transition-state theory on r2SCAN+rVV10 run on amorphous SiOₓ with x = 1.75 (modelled as Si40O70), one HF molecule, at one cell's bottleneck, in a ring of 8 Si and 7 O atoms, centred 2.09 Å from the nearest atom of the undisturbed glass, closest contact H to O 1.57 Å (remark: not checked against measurements; the glass is a bond-switching model; one of the path's saddles is unconfirmed, so the barrier may be too low; uncertain by an order of magnitude or more; a real film may be far more permeable) finished: log10 of the permeability in mol/(m s Pa) (that cell's, dilute gas, 200 °C) = -17.5, log10 of the permeability in mol/(m s Pa) (that cell's, dilute gas, 400 °C) = -16.8, log10 of the permeability in mol/(m s Pa) (that cell's, dilute gas, 900 °C) = -16.0
transition-state theory on r2SCAN+rVV10 run on amorphous GeO2, one triplet O2 molecule, at one cell's bottleneck, in a ring of 7 Ge and 7 O atoms, centred 2.33 Å from the nearest atom of the undisturbed glass, closest contact O to O 2.65 Å (remark: not checked against measurements; a learned potential made the glass; the search can miss sites where the gas takes an electron or reacts; uncertain by an order of magnitude or more; a real film may be far more permeable) finished: log10 of the permeability in mol/(m s Pa) (that cell's, dilute gas, 25 °C) = -19.4, log10 of the permeability in mol/(m s Pa) (that cell's, dilute gas, 200 °C) = -17.8, log10 of the permeability in mol/(m s Pa) (that cell's, dilute gas, 400 °C) = -16.9
transition-state theory on PBE0-D3(BJ) on r2SCAN+rVV10 geometries run on Si30B8O72 glass (a borosilicate with cation ratio B:Si = 4:15), one triplet O2 molecule (remark: not checked against measurements; the glass is a bond-switching model; the search can miss sites where the gas takes an electron or reacts; uncertain by an order of magnitude or more; a real film may be far more permeable) finished: log10 of the permeability in mol/(m s Pa) (dilute gas, 25 °C, median over 5 cells) = -28.1, log10 of the permeability in mol/(m s Pa) (dilute gas, 200 °C, median over 5 cells) = -23.3, log10 of the permeability in mol/(m s Pa) (dilute gas, 400 °C, median over 5 cells) = -20.8, log10 of the permeability in mol/(m s Pa) (dilute gas, 900 °C, median over 5 cells) = -18.1
transition-state theory on PBE0-D3(BJ) on r2SCAN+rVV10 geometries run on a-TiSi2O6, one CO molecule (remark: not checked against measurements; a learned potential made the glass; uncertain by an order of magnitude or more; a real film may be far more permeable) finished: log10 of the permeability in mol/(m s Pa) (dilute gas, 25 °C, median over 5 cells) = -34.0, log10 of the permeability in mol/(m s Pa) (dilute gas, 200 °C, median over 5 cells) = -27.3, log10 of the permeability in mol/(m s Pa) (dilute gas, 400 °C, median over 5 cells) = -23.8, log10 of the permeability in mol/(m s Pa) (dilute gas, 900 °C, median over 5 cells) = -20.2